First-principles data

TiAl (P4/mmm), L10 structure, in biaxial tension in (001), equal strains in the plane, free along its normal / RPBE / average in-plane true stress at 0.8% biaxial strain 1.33 GPa / average in-plane true stress at 2% biaxial strain 3.10 GPa / average in-plane true stress at 4% biaxial strain 5.29 GPa / average in-plane true stress at 6% biaxial strain 7.12 GPa
InAs (F4̄3m), in biaxial tension in (110), equal strains in the plane, free along its normal / RPBE / average in-plane true stress at 0.8% biaxial strain 0.71 GPa / average in-plane true stress at 2% biaxial strain 1.72 GPa / average in-plane true stress at 4% biaxial strain 3.23 GPa / average in-plane true stress at 6% biaxial strain 4.49 GPa / average in-plane true stress at 8% biaxial strain 5.49 GPa / average in-plane true stress at 10% biaxial strain 6.24 GPa
Ru (Fm3̄m), in biaxial tension in (110), equal strains in the plane, free along its normal / r²SCAN / average in-plane true stress at 0.8% biaxial strain 5.45 GPa / average in-plane true stress at 2% biaxial strain 12.9 GPa
CdTe (F4̄3m), in biaxial tension in (111), equal strains in the plane, free along its normal / r²SCAN / average in-plane true stress at 0.8% biaxial strain 0.57 GPa / average in-plane true stress at 2% biaxial strain 1.37 GPa / average in-plane true stress at 4% biaxial strain 2.61 GPa / average in-plane true stress at 6% biaxial strain 3.69 GPa / average in-plane true stress at 8% biaxial strain 4.58 GPa / average in-plane true stress at 10% biaxial strain 5.30 GPa